Computed values

At the r2SCAN+D4 level, InAl2Se3 (space group C2/m) (remark: doubtful: it includes the strain energy of another functional's geometry) shows a heat of formation of -0.75 eV per atom.